The (110) face of Sr₃V₅O₁₂ (Ia3̄d) was studied in r2SCAN+U (remark: with the NH3 split), where its adsorption energy of NH3 on a metal or metalloid ion equals -1.59 eV.

The (001) face of Sr₃Fe₂O₅ (Immm) was studied in DFT (r2SCAN), where its adsorption energy of NH3 on a metal or metalloid ion equals -0.59 eV.

Within r2SCAN+U, the (100) face of Ca₃Mo₂O₇ (Cc) is found to have an adsorption energy of NH3 on a metal or metalloid ion of -0.79 eV.

The (010) face of Fe₄Ti₂O₉ (Cc) was studied in r2SCAN+U, where its adsorption energy of NH3 on a metal or metalloid ion equals -1.67 eV.

Within DFT (r2SCAN), the (001) surface of BaGd2O4 (Pnma) is found to have an adsorption energy of NH3 on a metal or metalloid ion of -0.86 eV.

The (0001) surface of α-Al2O3 (R-3c) was studied in DFT (r2SCAN), where its adsorption energy of NH3 on a metal or metalloid ion equals -1.65 eV.

Within DFT (r2SCAN), the (211) face of pyrochlore Y₂Mn₂O₇ (remark: with the NH3 split) is found to have an adsorption energy of NH3 on a metal or metalloid ion of -2.50 eV.

The (001) face of BaGa₄O₇ (C2/c) was studied in DFT (r2SCAN) (remark: with the NH3 split), where its adsorption energy of NH3 on a metal or metalloid ion equals -1.61 eV.